Calculated properties

Al substituting for Si (Al(Si)) in Ga2Si2O7 in P2_1/c, #14 was studied in r2SCAN with HSE06 band edges, where its E_ZPL (electron capture, initial charge 0) equals 4.21 eV, its lattice relaxation energy for electron capture by the 0 charge state equals 1.41 eV, its average vibrational quantum for electron capture by a centre of charge 0 equals 64 meV, its lower bound on the HR factor for electron capture at charge 0 equals 21.9, its classical electron capture barrier for charge state 0 equals 1.40 eV and its photoluminescence peak energy for radiative recombination of a conduction-band electron with the defect in charge state 0 equals 2.81 eV.
Within r2SCAN with HSE06 band edges, a native O interstitial (O(i)) in GaAlO3 in R32, #155 (remark: further charges may be stable) is found to have a ZPL energy for hole capture by the -2 charge state of 3.43 eV, a reorganisation energy λ for hole capture by a centre of charge -2 of 1.77 eV, a mean phonon energy of the q → q + 1 hole-capture transition with q = -2 of 42 meV, a HR factor S, lower limit (h⁺ capture, charge state -2) of 41.9, a classical nonradiative hole-trapping barrier (defect charge -2 before capture) of 0.39 eV and an emission peak energy for radiative hole capture in charge state -2 of 1.67 eV.
Within r2SCAN with HSE06 band edges, a native As interstitial (As(i)) in orthorhombic BaZn2As2 is found to have a ZPL energy for hole capture by the 0 charge state of 0.48 eV and a reorganisation energy λ for hole capture by a centre of charge 0 of 0.37 eV.
P substituting for S (P(S)) in scandium(III) sulfide in Fddd, #70 (site multiplicity 32, Wyckoff letter h, frac. coords 0.12 0.37 0.21) was studied in r2SCAN with HSE06 band edges (remark: further charges may be stable), where its E_ZPL (electron capture, initial charge 0) equals 1.21 eV, its lattice relaxation energy for electron capture by the 0 charge state equals 0.47 eV, its average vibrational quantum for electron capture by a centre of charge 0 equals 34 meV, its lower bound on the HR factor for electron capture at charge 0 equals 13.6, its classical electron capture barrier for charge state 0 equals 0.29 eV and its photoluminescence peak energy for radiative recombination of a conduction-band electron with the defect in charge state 0 equals 0.74 eV.